Simulation summary

When the reaction ethanedithiol → S* + C2H4* + S* + H* + H* (in which further bonds part too; ethanedithiol = 1,2-ethanedithiol) on clean W(110) surface (cell footprint 1.13 nm²) is calculated with RPBE//r2SCAN+rVV10 (remark: not checked against measurements; other bonds change too), the reaction energy (from the separated reactants to the adsorbed products, with the surface annealed) is -6.97 eV.

When a single W adatom at a close-packed step of Mo(110) is calculated with transition-state theory on r2SCAN+rVV10 (remark: this method missed its lab check on barriers; the slab's magnetism may be an artefact), the rate per path of hopping along the step's foot (25 °C) is 0.44 s⁻¹, the rate per path of hopping along the step's foot (100 °C) is 160 s⁻¹, the rate per path of hopping along the step's foot (250 °C) is 130000 s⁻¹ and the rate per path of hopping along the step's foot (400 °C) is 5.3e+06 s⁻¹.

We ran transition-state theory on rev-vdW-DF2//r2SCAN+rVV10 on tricarbonyl(trimethylenemethane)ruthenium adsorbed on TiN(111) fully covered by F atoms sitting where the next N layer would be (0.93 nm² surface unit cell, gas-phase pressure of 10 Pa) (remark: not checked against measurements) and found that its log10 of the equilibrium fractional coverage by the intact molecule, ignoring reactions (250 °C) is -10.9.

When CHCHCHCC adsorbed on Si-terminated hexagonal MoSi2(10-11) is calculated with rev-vdW-DF2, the shortest bond from adsorbate C to surface Si is 1.83 Å, the shortest bond from adsorbate C to surface Mo is 2.32 Å, the longest C-C bond length within the adsorbate is 1.48 Å and the longest C-H bond length within the adsorbate is 1.10 Å.

When orthorhombic Pd2B (Pnnm) is calculated with rev-vdW-DF2 (remark: not checked against measurements; counts from a falsely ferromagnetic state of an element), the harmonic free energy of formation at 200 °C is -0.282 eV/atom, the harmonic free energy of formation at 300 °C is -0.286 eV/atom and the harmonic free energy of formation at 400 °C is -0.290 eV/atom.

We ran HSE06 on r2SCAN geometries on slip by 1/3[-12-10] on (10-10) in InAs (P63mc) (between atomic planes 2.49 Å apart) (remark: not checked against measurements; the cell has little or no gap) and found that its unstable stacking fault energy (relaxed only along the normal) is 899 mJ/m².

When dual cation-doped m-HfO2 (P21/c) with La on 3.12% and Sc on 3.12% of cation sites and charge-compensating vacancies on 1.56% of O sites (fully relaxed, single Hf30LaScO63 SQS) is calculated with r2SCAN+rVV10 (remark: not checked against measurements), the shortest edge of the pseudocubic cell is 5.101 Å, the middle edge of the pseudocubic cell is 5.197 Å and the longest edge of the pseudocubic cell is 5.270 Å.

We ran ωB97M-V//r2SCAN+rVV10 on the etch step (*O)3Si(OH) + HCl(g) + H2O(g) → (*O)3SiCl + H2O(g) + H2O(g) (HCl replacing OH, with H2O as the proton's relay) on α-cristobalite SiO2(101) with a single-silanol density of 4.9 × 10^14 cm⁻² (simulation cell with a 1.63 nm² cross-section parallel to the surface) (remark: r2SCAN+rVV10 missed its lab check on barriers; a higher saddle may lie on the way; the saddle covers only a later part of the step; the saddle covers only part of the step) and found that its reverse barrier (from the adsorbed products) is 0.37 eV.

We ran r2SCAN meta-GGA on an O atom (bonded to 2 In and 1 Zn; 2.47 Å from the defect) at interstitial H (charge -1; as H on metal; nearest metals Zn at 1.7 Å, In at 1.8 Å, Zn at 3.0 Å, In at 3.2 Å and In at 3.3 Å) in amorphous In-Zn oxide (In:Zn = 2:1) (remark: such values missed their lab check; a learned potential made the glass; usually not the lowest form at this charge) and found that its quadrupole coupling C_Q of ¹⁷O is 3.39 MHz and its field-gradient asymmetry η is 0.20.

We ran HSE06-D3(BJ)//r2SCAN+rVV10 on the reaction Si2H6(g) → Si2H5* + H* (dissociative adsorption; Si2H5 goes to the Ga atom and H to the Si atom) at the two atoms of one dimer (bare Si and bare Ga) on adsorbate-free Si(001)-(2×1) (cell cross-section 2.36 nm² parallel to the surface) (remark: r2SCAN+rVV10 missed its lab check on barriers; its electronic state is in doubt; one fragment hasn't reached its own site; other bonds change too) and found that its reverse barrier is 0.63 eV.

We ran PW6B95-D3(BJ)//ωB97X-D3(BJ) on the protonolysis reaction SiH3N(CH3)2(g) + HCl(g) → SiH3Cl(g) + HN(CH3)2(g) and found that its reaction enthalpy at 298 K is -42.2 kJ/mol.

We ran r2SCAN meta-GGA on a Ga–vacancy defect pair (GaZr–VO) in monoclinic ZrO2 (charge state +1, at the O site coordinated by 3 Zr at 2.05–2.16 Å) (remark: such values missed their lab check) and found that its initial-state O 1s binding-energy shift from the perfect crystal (one atom 1.6 Å from the defect's centre) is 0.50 eV, its initial-state O 1s binding-energy shift from the perfect crystal (one atom 1.8 Å from the defect's centre) is 0.42 eV, its initial-state O 1s binding-energy shift from the perfect crystal (one atom 2.1 Å from the defect's centre) is 0.13 eV, its initial-state O 1s binding-energy shift from the perfect crystal (one atom 2.6 Å from the defect's centre) is -0.23 eV, its initial-state O 1s binding-energy shift from the perfect crystal (one atom 3.0 Å from the defect's centre) is 0.23 eV and its initial-state O 1s binding-energy shift from the perfect crystal (one atom 3.1 Å from the defect's centre, the lower in value of 2 sorts there) is -0.11 eV.

We ran r2SCAN with HSE06 band edges on Sn substituting for Se (SnSe) in zincblende ZnSe (F-43m) (remark: may be too deep; the host's gap may be too narrow) and found that its transition level above valence band (+2/+1) is 0.40 eV, its transition level below conduction band (+2/+1) is 2.02 eV, its transition level above valence band (+1/0) is 0.93 eV and its transition level below conduction band (+1/0) is 1.49 eV.

When gaseous Hf(MeCp)(NMe2)2 (name: bis(dimethylamido)(methylcyclopentadienyl)hafnium) is calculated with ωB97M-V//ωB97X-D3(BJ), the Hf 5d share of the orbital emptied by vertical ionization is 65 %, the Hf 6s share of the orbital emptied by vertical ionization is 23 %, the C 2p share of the orbital emptied by vertical ionization is 6 % and the root-mean-square radius of the orbital emptied by vertical ionization is 1.8 Å.

We ran LC-ωPBE-D3(BJ)/SMD//B3LYP-D4 on Si-O bond breaking by HF (aqueous, SiO_xN_y cluster model Si(NH2)3-OSiH3) (3 additional explicit water molecules, 1 M etchant, associative mechanism) (remark: this method missed its lab check; the change with temperature is unreliable; probably overstates the barrier, as another protonated group would leave first) and found that its log10 of the Eyring rate per bond in s⁻¹ (80 °C, 1 mol/L of etchant) is 2.2.

We ran GGA-PBEsol on the Si adatom on Si-terminated C49 ZrSi2(021) (ideal cut) (remark: not checked against measurements; another, rearranged cut of this plane is lower; this ideal face wouldn't be stable in equilibrium) and found that its effective formation energy (against the bulk, stoichiometric crystal at 300 °C) is -0.43 eV.